r2SCAN meta-GGA predicts that Ir_Ru in marcasite-type RuAs2 (space group Pnnm) (1-in-8 replacement) (remark: doubtful: it includes the strain energy of another functional's geometry) has a substitution energy of 0.12 eV.